## Mo in place of Ti at the interface of TiSi(010) on Si(110), 1.59×10¹⁴ per cm²
DFT (r2SCAN) results
remark: an idealized interface; this method failed its lab check
shift of the electron barrier (doped less clean): -0.01 eV

## I41/a SrWO4(001) on P42/nmc HfO2(001)
r²SCAN+rVV10 with HSE06 band edges results
valence offset (film less substrate): -0.53 eV
conduction offset (film less substrate): -0.89 eV

## BaF2(110) [Fm-3m]/TiO2(110) [P4_2/mnm] heterostructure
r²SCAN+rVV10 with HSE06 band edges results
valence offset (film less substrate): -1.65 eV
conduction offset (film less substrate): 3.81 eV

## NbN(10-10) [P-6m2] on top of BeO(11-20) [P6_3mc]
r²SCAN+rVV10 results
shortest distance across: 2.80 Å
interface dipole: -0.11 eV

## HfSi–Si(111) interface, with interfacial Ga
r²SCAN with HSE06 band edges results
remark: this method failed its lab check
electron barrier: 0.62 eV
hole barrier: 0.50 eV

## 4H SiC(10-10) on Pnnm RuP2(001)
r²SCAN+rVV10 results
work of separation: 3.43 J/m²
shortest distance across: 1.82 Å
interface dipole: -0.05 eV

## ScAl3–O-terminated diamond(111) interface
DFT (r2SCAN) results
interface energy: -6.75 J/m²

## CaAu5 on O-terminated diamond(001)
DFT (r2SCAN) results
interface energy: -1.44 J/m²

## AgInSe2(101) [I-42d] on top of MgF2(110) [P4_2/mnm]
r²SCAN+rVV10 results
work of separation: 0.59 J/m²
shortest distance across: 2.29 Å
interface dipole: 0.16 eV

## Ba0.5Sr0.5HfO3/BiInO3 heterostructure, coherently strained to (001)-oriented BaZrO3
a dielectric-dependent hybrid with spin–orbit coupling results
remark: this method failed a lab check: barrier for electrons
electron barrier from the first layer into the second: -1.734 eV

## VN(100) [Fm-3m] on top of SiC(100) [F-43m]
r²SCAN+rVV10 results
shortest distance across: 1.43 Å

## TiP2S6(110) [Fdd2]/SrTe(100) [Fm-3m] heterostructure
r²SCAN+rVV10 with HSE06 band edges results
valence offset (film less substrate): -1.74 eV
conduction offset (film less substrate): -1.61 eV

## Cu(001) on top of N-terminated Ta2N(0001)
r²SCAN+rVV10 results
work of separation: 2.10 J/m²
work of adhesion (at most twice the metal's surface energy): 2.10 J/m²
contact angle: 88 degrees
spacing: 1.57 Å

## Cr3C2(001) [Pnma] on top of ScPdSb(100) [F-43m]
r²SCAN+rVV10 results
remark: this method failed a lab check: work of separation
work of separation: 2.66 J/m²

## Ca(OH)2(0001) [P-3m1] on top of IrO2(100) [P4_2/mnm]
r²SCAN+rVV10 results
remark: an idealized interface; this method failed its lab check
inverse interface capacitance with frozen ions: -2.1 m²/F
added equivalent oxide thickness with frozen ions: -0.7 Å

## CaB2O4(001) [Pbcn] on top of NdPdBi(110) [F-43m]
r²SCAN+rVV10 results
work of separation: 0.65 J/m²
shortest distance across: 2.41 Å
interface dipole: -0.72 eV